DFT results

Within r²SCAN, a (14-50)-oriented surface of Ti4Rh3 in R-3 is found to have a surface energy of 1.9 J/m^2.
Within r²SCAN, a (110)-oriented surface of Ag5Zn4Al in P4/mmm is found to have a surface energy of 0.9 J/m^2.
A (111)-oriented surface of Sr2YNbO6 (strontium yttrium niobate) in P2_1/c was studied in r2SCAN+rVV10, where its valence band maximum below the vacuum level equals 5.8 eV.
A (001)-oriented surface of RaP8 in P-1 was studied in r²SCAN, where its surface energy equals 0.5 J/m^2.
Within r²SCAN, a (100)-oriented surface of Ni2Pd3 in C2/c is found to have a surface energy of 1.6 J/m^2.
Ga2TeSe2 in I4_1md was studied in r²SCAN, where its lattice thermal conductivity κa at room temperature from r2SCAN BTE calculations equals 3.04 W/mK, its lattice thermal conductivity along the b axis at room temperature (BTE, r2SCAN) equals 3.04 W/mK, its c-axis phonon thermal conductivity κph at room temperature (Boltzmann transport equation, r²SCAN meta-GGA) equals 2.90 W/mK, its MFP below which phonons contribute 50% of κ_lat at room temperature (r²SCAN, BTE) equals 137.0 nm, its average lattice thermal conductivity κL at room temperature without isotope scattering (Boltzmann transport equation, r2SCAN) equals 3.04 W/mK and its proportion of heat-carrying phonon scattering due to four-phonon interactions in an r2SCAN BTE calculation at room temperature equals 14.0 %.
NaNbO3 (sodium metaniobate) in R3c was studied in MPB, on r2SCAN with the gap of HSE06, where its min. wavelength for anomalous dispersion (negative β2) in a waveguide equals 675 nm.
HgNb2O6 in Pbcn was studied in HSE, where its calculated electronic band gap equals 3.0 eV.